DFT results

## TaNbSn2S4Se4 [P-1]
rVV10 results
volume: 24 Å³/atom

## Co4Pd3Mn2 [#12]
PBEsol results
mean density of states in a window of roughly ±0.4 eV centred on EF: 1.174 states/eV per atom
degree of spin polarisation around EF: -30.02 %
maximum atom-resolved spin moment: 3.331 μ_B